Calculated properties

Q: What does r²SCAN with HSE06 band edges give for the point defect S<sub>F</sub> in hexagonal tungsten bronze-type AlF<sub>3</sub> (site multiplicity 16, Wyckoff letter h, frac. coords 0.18 0.11 0.53) (remark: further charges may be stable)?
A: The ZPL for capture of a valence-band hole (initial charge state -1) is 6.47 eV, the reorganization energy for hole capture by the q = -1 defect is 1.37 eV, the average phonon energy for hole capture in charge state -1 is 72 meV, the lower bound on the Huang–Rhys factor S for hole capture in charge state -1 is 19.2, the classical NMP hole-capture barrier (initial charge state -1) is 4.73 eV and the emission peak energy for radiative hole capture in charge state -1 is 5.09 eV.

Q: What does r²SCAN with HSE06 band edges give for the point defect V<sub>Sc</sub> in LiScO<sub>2</sub> (I4<sub>1</sub>/amd, no. 141) (remark: further charges may be stable)?
A: The transition level ε(2-/3-) measured from the VBM is 1.75 eV and the transition level ε(2-/3-) measured down from the CBM is 4.01 eV.

Task: estimate the hybrid DFT (HSE06) result for the (100) surface of Ge7Si9 (Pm) (ending in Ge2Si2 over Ge2Si2, Ge2Si2 and GeSi3, from the bulk band edges).
Answer: E<sub>vac</sub> − E<sub>CBM</sub> 4.04 eV

Task: estimate the r²SCAN+U result for the Mn<sub>4</sub>OF<sub>6</sub>(201) surface (P4<sub>2</sub>/nmc, no. 137) (outermost layer 3 F, subsurface O, 3 F and 4 Mn, from the bulk band edges).
Answer: E<sub>vac</sub> − E<sub>CBM</sub> 2.70 eV